Simulation summary

crystal & space group & case & measured & method & remark & result \\
\hline
La4Ti26N39 & P1 & - & - & r2SCAN & - & bulk modulus 158 GPa \\
tetragonal ordered Sn₀.₁Ge₀.₄Si₀.₅ & I-4 & (100)-oriented surface & - & r2SCAN & may be polar & surface energy 1.3 J/m² \\
TeO3 & Fd-3m & - & TeO3 (R-3c): formation enthalpy -348 kJ/mol (298 K) & r2SCAN & - & energy of formation -0.9 eV per atom \\
orthorhombic ScGe₂ & Fddd & - & - & r2SCAN & - & energy of formation -0.4 eV per atom \\
trigonal PtAl₂Se₄ & P-3m1 & - & - & rev-vdW-DF2 & - & energy of formation -0.5 eV per atom \\
monoclinic Na₂Si₃O₇ & C2/c & - & - & r2SCAN & - & bulk modulus 112 GPa \\
Zr₂AlN MAX phase & - & (21-30)-oriented surface & - & r2SCAN & - & work function 3.1 eV \\
orthorhombic AlAs & Pbca & - & AlAs (F-43m): shear modulus 42.4 GPa, Young's modulus 116 GPa & r2SCAN+rVV10 & - & shear modulus 32 GPa; Young's modulus 84 GPa \\
tetragonal NaBa₂Cr₄P₄ & I4mm & - & - & r2SCAN+rVV10 & - & bulk modulus 52 GPa \\
tetragonal ordered HgTe₀.₅S₀.₅ & I-42d & - & - & r2SCAN+rVV10 & - & volume 30 Å³ per atom \\
MnTiO4 & P2/c & - & - & r2SCAN+U & - & shear modulus 120 GPa; Young's modulus 307 GPa \\
hexagonal MoGe₂ & P6₂22 & - & - & r2SCAN & - & bulk modulus 178 GPa \\